| compound | space group | method | remark | result |
|---|---|---|---|---|
| cubic Ti₂MoCu | Fm3̄m, #225 | PET-OMat-S (machine-learned potential) | - | shear modulus (VRH average) 54.62 GPa; isotropic Young's modulus in the Voigt–Reuss–Hill (VRH) scheme 145.5 GPa; second-order elastic constant C11 209.9 GPa; second-order elastic constant C12 111.7 GPa; second-order elastic constant C44 58.66 GPa; ν_VRH 0.332 |
| YAgHfS4 | Imma | PET-OMAD-S+D3(BJ) (machine-learned potential) | - | shear modulus (VRH average) 23.55 GPa; isotropic Young's modulus in the Voigt–Reuss–Hill (VRH) scheme 64.12 GPa; ν_VRH 0.362; polycrystalline longitudinal sound velocity 4.452 km s⁻¹; polycrystalline transverse sound velocity 2.072 km s⁻¹; θD from elastic constants 248.8 K |
| Ca2Nb2O7 | C2/m | PET-OMAD-S (machine-learned potential) | - | shear modulus (VRH average) 30.13 GPa; isotropic Young's modulus in the Voigt–Reuss–Hill (VRH) scheme 81.38 GPa; ν_VRH 0.351; polycrystalline longitudinal sound velocity 6.031 km s⁻¹; polycrystalline transverse sound velocity 2.892 km s⁻¹; θD from elastic constants 385.5 K |
| tetragonal KHI₂ | I4/mcm, #140 | SevenNet-0 (machine-learned potential) | - | shear modulus (VRH average) 3.70 GPa; isotropic Young's modulus in the Voigt–Reuss–Hill (VRH) scheme 9.63 GPa; second-order elastic constant C11 13.86 GPa; second-order elastic constant C12 9.96 GPa; second-order elastic constant C13 2.09 GPa; second-order elastic constant C33 16.92 GPa |
| orthorhombic BaSe₃ | Cmcm, #63 | PET-OMat-S+D3(BJ) (machine-learned potential) | - | shear modulus (VRH average) 7.52 GPa; isotropic Young's modulus in the Voigt–Reuss–Hill (VRH) scheme 20.20 GPa; ν_VRH 0.343; polycrystalline longitudinal sound velocity 2.588 km s⁻¹; polycrystalline transverse sound velocity 1.264 km s⁻¹; θD from elastic constants 131.8 K |
| tetragonal NbNi₂Si₂ | I4/mmm, #139 | PET-OMat-S (machine-learned potential) | - | shear modulus (VRH average) 76.69 GPa; isotropic Young's modulus in the Voigt–Reuss–Hill (VRH) scheme 202.8 GPa; second-order elastic constant C11 254.7 GPa; second-order elastic constant C12 150.6 GPa; second-order elastic constant C13 154.4 GPa; second-order elastic constant C33 282.8 GPa |
| tetragonal Cs₂CuAuBr₆ | I4/mmm, #139 | MACE-MPA-0 (machine-learned potential) | - | shear modulus (VRH average) 4.98 GPa; isotropic Young's modulus in the Voigt–Reuss–Hill (VRH) scheme 13.09 GPa; second-order elastic constant C11 20.90 GPa; second-order elastic constant C12 12.46 GPa; second-order elastic constant C13 3.68 GPa; second-order elastic constant C33 24.24 GPa |
| tetragonal Pt₅SiAs | P4/mmm, #123 | MACE-MPA-0 (machine-learned potential) | doubtful: the cell is unstable against strain in DFT | shear modulus (VRH average) 29.39 GPa; isotropic Young's modulus in the Voigt–Reuss–Hill (VRH) scheme 84.39 GPa; second-order elastic constant C11 236.0 GPa; second-order elastic constant C12 230.5 GPa; second-order elastic constant C13 186.8 GPa; second-order elastic constant C33 290.1 GPa |
| LiSePS | Pm | PBEsol | - | shear modulus (VRH average) 24.88 GPa; isotropic Young's modulus in the Voigt–Reuss–Hill (VRH) scheme 60.71 GPa; ν_VRH 0.220; polycrystalline longitudinal sound velocity 4.540 km s⁻¹; polycrystalline transverse sound velocity 2.720 km s⁻¹; θD from elastic constants 339.5 K |
| orthorhombic TaTi₃V₂Cu₂ | Pmm2, #25 | SevenNet-0 (machine-learned potential) | - | shear modulus (VRH average) 36.88 GPa; isotropic Young's modulus in the Voigt–Reuss–Hill (VRH) scheme 102.0 GPa; max. Γ phonon freq. (computed cell) 289.9 cm-1; Ti₂VCu–Ta₂VCu mixing energy (P42/mmc endmembers as reference) -5.272 meV per atom; ν_VRH 0.383; polycrystalline longitudinal sound velocity 5.034 km s⁻¹ |
| tetragonal Sr₂Cu₂GeSi | P4mm, #99 | PET-OMat-S (machine-learned potential) | - | shear modulus (VRH average) 29.01 GPa; isotropic Young's modulus in the Voigt–Reuss–Hill (VRH) scheme 71.61 GPa; second-order elastic constant C11 100.6 GPa; second-order elastic constant C12 20.77 GPa; second-order elastic constant C13 30.53 GPa; second-order elastic constant C33 53.15 GPa |
| triclinic As₄O₂Se₃S | P1, #1 | rVV10 | - | shear modulus (VRH average) 13.79 GPa; isotropic Young's modulus in the Voigt–Reuss–Hill (VRH) scheme 33.94 GPa; max. Γ phonon freq. (computed cell) 658.9 cm-1; ν_VRH 0.230 |
| hexagonal Zr₄SeS | P6̄m2, #187 | PBEsol | - | shear modulus (VRH average) 61.21 GPa; isotropic Young's modulus in the Voigt–Reuss–Hill (VRH) scheme 157.3 GPa; second-order elastic constant C11 172.8 GPa; second-order elastic constant C12 81.11 GPa; second-order elastic constant C13 88.61 GPa; second-order elastic constant C33 255.7 GPa |
| tetragonal AuGaSe₂ | P4₂/m, #84 | PET-OMat-S (machine-learned potential) | - | shear modulus (VRH average) 3.82 GPa; isotropic Young's modulus in the Voigt–Reuss–Hill (VRH) scheme 9.60 GPa; second-order elastic constant C11 12.58 GPa; second-order elastic constant C12 -2.67 GPa; second-order elastic constant C13 3.55 GPa; second-order elastic constant C33 39.71 GPa |
| Zr5SiN8 | R-3m | PBE0 | - | shear modulus (VRH average) 79.94 GPa; isotropic Young's modulus in the Voigt–Reuss–Hill (VRH) scheme 214.1 GPa; max. Γ phonon freq. (computed cell) 837.8 cm-1; ν_VRH 0.339; polycrystalline longitudinal sound velocity 7.650 km s⁻¹; polycrystalline transverse sound velocity 3.773 km s⁻¹ |
| monoclinic Y₂LuF₃Br₆ | C2/m, #12 | SevenNet-l3i5+D3(BJ) (machine-learned potential) | - | shear modulus (VRH average) 12.22 GPa; isotropic Young's modulus in the Voigt–Reuss–Hill (VRH) scheme 29.79 GPa; max. Γ phonon freq. (computed cell) 459.2 cm-1; YFBr₂–LuFBr₂ mixing energy (Immm endmembers as reference) -0.475 meV per atom; ν_VRH 0.219 |
| SrPbWO6 | P312 | PET-OMat-S (machine-learned potential) | - | shear modulus (VRH average) 31.04 GPa; isotropic Young's modulus in the Voigt–Reuss–Hill (VRH) scheme 82.17 GPa; second-order elastic constant C11 168.0 GPa; second-order elastic constant C12 99.81 GPa; second-order elastic constant C13 43.33 GPa; second-order elastic constant C33 77.10 GPa |
| chalcopyrite CuAlSe2 | I-42d | r2SCAN | - | shear modulus (VRH average) 31.48 GPa; isotropic Young's modulus in the Voigt–Reuss–Hill (VRH) scheme 82.39 GPa; second-order elastic constant C11 97.24 GPa; second-order elastic constant C12 56.82 GPa; second-order elastic constant C13 59.50 GPa; second-order elastic constant C33 100.3 GPa |
| tetragonal Hf₂GaBi₃ | P4̄m2, #115 | PET-MAD-S 1.6 (machine-learned potential) | - | shear modulus (VRH average) 40.68 GPa; isotropic Young's modulus in the Voigt–Reuss–Hill (VRH) scheme 104.1 GPa; second-order elastic constant C11 112.5 GPa; second-order elastic constant C12 65.03 GPa; second-order elastic constant C13 52.35 GPa; second-order elastic constant C33 143.3 GPa |
| tetragonal VPtGa₂ | P4/mmm, #123 | PET-OMat-S (machine-learned potential) | - | shear modulus (VRH average) 39.41 GPa; isotropic Young's modulus in the Voigt–Reuss–Hill (VRH) scheme 108.6 GPa; second-order elastic constant C11 256.8 GPa; second-order elastic constant C12 58.91 GPa; second-order elastic constant C13 124.9 GPa; second-order elastic constant C33 197.0 GPa |
| monoclinic MgZn₂Hg₃Se₄Te₂ | Cm, #8 | SevenNet-l3i5 (machine-learned potential) | - | shear modulus (VRH average) 14.02 GPa; isotropic Young's modulus in the Voigt–Reuss–Hill (VRH) scheme 37.72 GPa; max. Γ phonon freq. (computed cell) 251.1 cm-1; MgZn₅Se₄Te₂–MgHg₅Se₄Te₂ mixing energy (P31m endmembers as reference) 2.242 meV per atom; ν_VRH 0.345; polycrystalline longitudinal sound velocity 3.094 km s⁻¹ |
| orthorhombic IrNi | Pmmn, #59 | MACE-MPA-0 (machine-learned potential) | - | shear modulus (VRH average) 118.6 GPa; isotropic Young's modulus in the Voigt–Reuss–Hill (VRH) scheme 312.4 GPa; ν_VRH 0.317; polycrystalline longitudinal sound velocity 5.242 km s⁻¹; polycrystalline transverse sound velocity 2.712 km s⁻¹; θD from elastic constants 385.2 K |
| monoclinic TaNbV₁₀ | C2/m, #12 | PET-OMat-S (machine-learned potential) | - | shear modulus (VRH average) 16.36 GPa; isotropic Young's modulus in the Voigt–Reuss–Hill (VRH) scheme 47.49 GPa; max. Γ phonon freq. (computed cell) 255.0 cm-1; NbV₅–TaV₅ mixing energy (P3̄m1 endmembers as reference) 0.011 meV per atom; ν_VRH 0.452; polycrystalline longitudinal sound velocity 4.946 km s⁻¹ |
| cubic Al₄P₃N | P4̄3m, #215 | PET-MAD-S 1.6 (machine-learned potential) | - | shear modulus (VRH average) 62.24 GPa; isotropic Young's modulus in the Voigt–Reuss–Hill (VRH) scheme 155.6 GPa; max. Γ phonon freq. (computed cell) 519.2 cm-1; AlP–AlN mixing energy (F4̄3m endmembers as reference) 196.2 meV per atom; ν_VRH 0.250; Vickers hardness HV from an empirical formula 9.398 GPa |